DFT results

monoclinic Ta-Ni-Os compound TaNiOs (space group #11)
functional: DFT-r2SCAN
total magnetic moment per atom: 0.0 μB per atom

orthorhombic thulium aluminum sulfide Tm$_{2}$AlS (space group #63)
functional: DFT-HSE06
remark: 4f moments left out
total magnetic moment per atom: 0.0 μB per atom